First-principles data

hafnium nickel nitride (Hf2Ni5N) (Pm, no. 6)
functional: r2SCAN
formation energy per atom: -0.65 eV per atom

ZrOSe (Pnma, no. 62)
functional: r2SCAN+rVV10
formation energy per atom: -2.58 eV per atom

Na4WSe4S (P-1, no. 2)
functional: r2SCAN
formation energy per atom: -0.97 eV per atom

iridium molybdenum oxide (IrMoO5) (P21/c, no. 14)
functional: r2SCAN+rVV10
formation energy per atom: -1.55 eV per atom

ScZr5O9Se2F (Pmm2, no. 25)
functional: r2SCAN
formation energy per atom: -3.37 eV per atom

aluminum rhodium zirconium oxide (AlRhZrO5) (P21/c, no. 14)
functional: r2SCAN
formation energy per atom: -2.65 eV per atom

Mo(N3)3 (Pm-3m)
functional: r2SCAN
formation energy per atom: 0.47 eV per atom

copper zirconium oxide (CuZr2O5) (P212121, no. 19)
functional: r2SCAN
formation energy per atom: -2.87 eV per atom

iron aluminum silicide (FeAl2Si) (P21/c, no. 14), no spin
functional: r2SCAN
formation energy per atom: -0.17 eV per atom

Bi2InTe3 (P3m1)
functional: r2SCAN+rVV10
formation energy per atom: -0.28 eV per atom

ruthenium silver phosphide (Ru2AgP3) (Pm, no. 6)
functional: r2SCAN+rVV10
formation energy per atom: -0.47 eV per atom

magnesium scandium tantalum sulfide (MgSc2TaS6) (F222, no. 22)
functional: r2SCAN+rVV10
formation energy per atom: -1.74 eV per atom

Ba2SnO3 (P63)
functional: r2SCAN
formation energy per atom: -2.34 eV per atom

tantalum iridium arsenide (Ta4Ir5As5) (I-4, no. 82)
functional: PBEsol
formation energy per atom: -0.41 eV per atom

barium lead zirconium oxide (BaPbZr2O6) (Imm2, no. 44)
functional: r2SCAN
formation energy per atom: -3.15 eV per atom

BaCaSn intermetallic (Pnma, no. 62)
functional: r2SCANh
formation energy per atom: -0.85 eV per atom